First-principles data

[r2SCAN+rVV10] 2D MoS2 (one monolayer thick) after swapping 5.7 S atoms per square nanometre for O, 1.40 nm^2 surface supercell (remark: from a provisional projection): mean O-Mo ICOHP (added O bonded to 3 Mo) = -3.62 eV, mean O-Mo bond order ICOBI (added O bonded to 3 Mo) = 0.55